Q: What does r²SCAN give for ZnNiAs (No. 129)?
A: The average volume per atom is 14 Å^3/atom.